Simulation summary

monoclinic ordered GeTe$_{0.5}$S$_{1.5}$ (C2), +1% uniaxial strain parallel to [010]
functional: HSE06
computed band gap: 2.65 eV

monoclinic Al$_{2}$Sn$_{6}$PN (C2/m)
functional: PET-OMat-S (machine-learned potential)
remark: without LO-TO splitting
highest phonon wavenumber at q = 0 (without LO–TO splitting): 215 cm-1

hexagonal CO$_{2}$ (carbon dioxide) (P6$_{2}$22)
functional: PBEsol
remark: doubtful
harmonic mean of the directional hole effective masses: 1.743 m0

tetragonal NiFe$_{4}$Ti$_{5}$ (P4/mmm)
functional: r²SCAN+rVV10
cell volume per atom: 12.7 Å^3/atom